Simulation summary

When non-crystalline (In2O3)0.362(ZnO)0.462(Ga2O3)0.177 is calculated with r2SCAN+rVV10 (remark: a learned potential made the glass; this method failed its lab check; its conductivities tend to be low), the Allen-Feldman thermal conductivity (600 K) is 0.875 W/(m K).
When amorphous In78Ga13Hf9 oxide is calculated with r2SCAN+rVV10 (remark: a learned potential made the glass; this method failed its lab check; its conductivities tend to be low), the Allen-Feldman thermal conductivity (100 K) is 0.432 W/(m K), the Allen-Feldman thermal conductivity (150 K) is 0.572 W/(m K), the Allen-Feldman thermal conductivity (200 K) is 0.671 W/(m K), the Allen-Feldman thermal conductivity (250 K) is 0.739 W/(m K), the Allen-Feldman thermal conductivity (400 K) is 0.843 W/(m K) and the Allen-Feldman thermal conductivity (500 K) is 0.874 W/(m K).